At the DFT-HSE06 level, Ga3O14SbSi2Sr3 (P321, No. 150) shows an enthalpy of formation of -2.56 eV per atom.
At the DFT-PBEsol level, ordered Rb2S0.5Se0.5 (R-3m, No. 166) shows an enthalpy of formation of -1.05 eV per atom.
At the r2SCAN+D3(BJ) level, a 2D slab of ordered PtS0.5Se0.75Te0.75 (Cm, No. 8) (1-layer) shows an enthalpy of formation of -0.35 eV per atom.
At the DFT-PBEsol level, Bi4Se4I3Cl (Pm) shows an enthalpy of formation of -0.55 eV per atom.